| formula | theory | remark | binding energy of the free neutral atom to the sheet (positive if bound) [eV] |
|---|---|---|---|
| Cr adatom on free-standing monolayer 2H-MoS$_2$ | rev-vdW-DF2 | not checked against measurements | 1.41 |